Task: estimate the DFT (PBEsol) result for MoBaS3 (10-10) (P63/mmc, no. 194) (5.8 Å film).
Answer: density of states within about 0.2 eV of the Fermi energy 0.496 states/eV per atom, DOS spin polarization near EF 71.23 % and largest atomic spin magnetic moment 0.868 Bohr magnetons

Task: estimate the DFT (r2SCAN) result for B4N3P (P3m1, no. 156).
Answer: density of states within about 0.2 eV of the Fermi energy 0.065 states/eV per atom

Task: estimate the DFT (PBEsol) result for a slab model of the (100) surface of nickel monosilicide (about 8 Å thick) (remark: doubtful).
Answer: density of states within about 0.2 eV of the Fermi energy 0.551 states/eV per atom

Task: estimate the DFT (r2SCAN) result for the (010) surface of WMo2C3 (Cm) (7.2 Å film).
Answer: density of states within about 0.2 eV of the Fermi energy 0.414 states/eV per atom

Q: What does DFT (LDA) give for CoScSi (010) (Pnma, no. 62) (3.9 Å film)?
A: The density of states within about 0.2 eV of the Fermi energy is 0.929 states/eV per atom.

Task: estimate the DFT (LDA) result for RuSc3C4 (100) (Immm, no. 71) (6.6 Å film).
Answer: density of states within about 0.2 eV of the Fermi energy 0.706 states/eV per atom

Task: estimate the DFT (PBE) result for collapsed tetragonal Ca122 (101) (11.0 Å film) (remark: doubtful).
Answer: density of states within about 0.2 eV of the Fermi energy 1.017 states/eV per atom

Task: estimate the WC result for a slab model of the (110) surface of AlGaAu (about 11 Å thick, with Mg for the outermost Al).
Answer: density of states within about 0.2 eV of the Fermi energy 0.383 states/eV per atom

Task: estimate the DFT (PBEsol) result for VWO4 (100) (Cmmm, no. 65) (13.2 Å film) (remark: not the ground state).
Answer: density of states within about 0.2 eV of the Fermi energy 0.405 states/eV per atom, DOS spin polarization near EF 19.87 % and largest atomic spin magnetic moment 1.144 Bohr magnetons

Q: What does DFT (r2SCAN) give for ε-dititanium nitride (001) (4.5 Å film)?
A: The density of states within about 0.2 eV of the Fermi energy is 1.018 states/eV per atom.

Task: estimate the DFT (PBE) result for the (110) surface of KHg2 (Imma) (11.2 Å film) (remark: doubtful).
Answer: density of states within about 0.2 eV of the Fermi energy 0.464 states/eV per atom

Q: What does DFT (PBEsol) give for Hf2CN (110) (P4/mmm, no. 123) (4.5 Å film)?
A: The density of states within about 0.2 eV of the Fermi energy is 0.272 states/eV per atom.

Task: estimate the DFT (PBEsol) result for MoW2 (Fmmm, no. 69).
Answer: density of states within about 0.2 eV of the Fermi energy 0.522 states/eV per atom and average electron speed at the Fermi level 7.221 10⁵ m/s

Task: estimate the vdW-DF-cx result for the (111) surface of NiSi2 (Fm-3m) (15.6 Å film).
Answer: density of states within about 0.2 eV of the Fermi energy 0.331 states/eV per atom

Q: What does optB86b-vdW give for the (11-20) surface of millerite (NiS) (R3m) (9.4 Å film) (remark: doubtful)?
A: The density of states within about 0.2 eV of the Fermi energy is 0.464 states/eV per atom.

Q: What does DFT (PBEsol) give for ordered PtCd0.5Zn0.5 (P4/mmm, no. 123)?
A: The density of states within about 0.2 eV of the Fermi energy is 0.234 states/eV per atom and the average electron speed at the Fermi level is 10.46 10⁵ m/s.

Task: estimate the DFT (PBEsol) result for MoTiN2 (10-10) (P-3m1, no. 164) (9.9 Å film).
Answer: density of states within about 0.2 eV of the Fermi energy 0.444 states/eV per atom

Q: What does DFT (PBEsol) give for Cu2Y (100) (Imma, no. 74) (8.5 Å film)?
A: The density of states within about 0.2 eV of the Fermi energy is 0.648 states/eV per atom.

Task: estimate the PBE+D3(BJ) result for a sheet of ZrSeTe (P3m1) (5 layers).
Answer: density of states within about 0.2 eV of the Fermi energy 0.253 states/eV per atom

Q: What does DFT (PBE) give for platinum (111) (Fm-3m, no. 225) (6.9 Å film)?
A: The density of states within about 0.2 eV of the Fermi energy is 2.256 states/eV per atom.

Q: What does DFT (PBEsol) give for bcc iron (111) (4.1 Å film)?
A: The density of states within about 0.2 eV of the Fermi energy is 1.033 states/eV per atom, the DOS spin polarization near EF is -39.12 % and the largest atomic spin magnetic moment is 2.882 Bohr magnetons.

Q: What does DFT (LDA) give for an isolated sheet of NbFeSe4 (Cm, no. 8) (1 layer)?
A: The density of states within about 0.2 eV of the Fermi energy is 0.285 states/eV per atom.

Q: What does WC give for ordered CuIn0.5Al1.5 (110) (Fmm2, no. 42) (4.3 Å film) (remark: doubtful)?
A: The density of states within about 0.2 eV of the Fermi energy is 0.557 states/eV per atom.

Task: estimate the DFT (LDA) result for ε-tantalum nitride (P-62m, no. 189).
Answer: density of states within about 0.2 eV of the Fermi energy 0.096 states/eV per atom

Q: What does DFT (PBE) give for Ni2Rh3 (100) (C2/m, no. 12) (3.8 Å film)?
A: The density of states within about 0.2 eV of the Fermi energy is 1.952 states/eV per atom, the DOS spin polarization near EF is -40.69 % and the largest atomic spin magnetic moment is 0.839 Bohr magnetons.

Q: What does DFT (PBEsol) give for W2NbSiGe5 (010) (Cm, no. 8) (9.3 Å film)?
A: The density of states within about 0.2 eV of the Fermi energy is 0.700 states/eV per atom.

Q: What does DFT (LDA) give for an isolated sheet of ordered FeS0.5Se0.5 (P4mm, no. 99) (2 layers) (remark: doubtful)?
A: The density of states within about 0.2 eV of the Fermi energy is 0.618 states/eV per atom.

Q: What does DFT (LDA) give for V4TiSi3 (101) (I4/mcm, no. 140) (8.5 Å film)?
A: The density of states within about 0.2 eV of the Fermi energy is 0.871 states/eV per atom.

Task: estimate the WC result for face-centered cubic titanium (110) (5.7 Å film).
Answer: density of states within about 0.2 eV of the Fermi energy 1.821 states/eV per atom

Q: What does DFT (PBE) give for the (0001) surface of BaPb3 (R-3m) (5.7 Å film)?
A: The density of states within about 0.2 eV of the Fermi energy is 0.458 states/eV per atom.

Task: estimate the DFT (PBE) result for FeMnCaP2 (I-4m2, no. 119).
Answer: density of states within about 0.2 eV of the Fermi energy 0.875 states/eV per atom

Task: estimate the DFT (PBEsol) result for fcc calcium (110) (Fm-3m, no. 225) (11.7 Å film).
Answer: density of states within about 0.2 eV of the Fermi energy 1.475 states/eV per atom